{"formula": "monoclinic Zr4CN2O", "sg": "P2/m, No. 10", "xc": "HSE06", "DOS within ~0.2 eV of E_F [states/eV per atom]": 0.246}
{"formula": "MgSiPBi", "sg": "I212121", "xc": "PBEsol", "K_0 [GPa]": 50}
{"formula": "orthorhombic Cs3Rb3ZnHg2Te3", "sg": "Imm2, No. 44", "xc": "r2SCAN+D3(BJ)-ATM", "mean electronic dielectric constant ε_∞": 5.560, "directionally averaged long-wavelength refractive index": 2.358}
{"formula": "tetragonal ordered Hg0.5Mg0.5Se0.75Te0.25", "sg": "P-4m2, No. 115", "xc": "PBEsol", "remark": "without LO-TO splitting", "highest-frequency Γ mode without LO–TO splitting [1/cm]": 286}
{"formula": "cubic Sr2LuPO6", "sg": "Fm-3m, No. 225", "xc": "SevenNet-0 (machine-learned potential)", "ΔE_f [eV per atom]": -2.85}
{"formula": "ZnPtH6", "sg": "R-3", "xc": "HSE06", "theoretical direct gap E_g,dir [eV]": 3.310, "polycrystalline shear modulus in the Voigt-Reuss-Hill approximation [GPa]": 23.71, "modulus of elasticity (Hill average) [GPa]": 55.95, "elastic stiffness coefficient c11 [GPa]": 57.99, "elastic stiffness coefficient c12 [GPa]": 3.65, "elastic stiffness coefficient c13 [GPa]": 14.13}
{"formula": "tetragonal BeAgVO4", "sg": "I-4, No. 82", "xc": "HISS+SOC", "theoretical direct gap E_g,dir [eV]": 4.272}
{"formula": "monoclinic ordered PbSnSe0.5S0.5Te", "sg": "Pm, No. 6", "xc": "r²SCAN", "volume per atom [A^3/atom]": 30.6}
{"formula": "rhombohedral Fe2BiNbO6", "sg": "R3, No. 146", "xc": "PBEsol+SOC", "magnetic moment per atom [μB/atom]": 0.80}
{"formula": "monoclinic La2NiPtSi2", "sg": "Pc, No. 7", "xc": "optB88-vdW", "remark": "doubtful: it includes the strain energy of another functional's geometry", "energy relative to the composition-weighted average of LaNiSi and LaPtSi in their I41md forms [meV per atom]": -0.379}
{"formula": "rhombohedral Hf5Si", "sg": "R32, No. 155", "xc": "r²SCAN", "remark": "without LO-TO splitting", "highest-frequency Γ mode without LO–TO splitting [1/cm]": 322}
{"formula": "rhombohedral Mg2HgI4", "sg": "R-3m, No. 166", "xc": "HSE06", "theoretical electronic band gap [eV]": 3.45}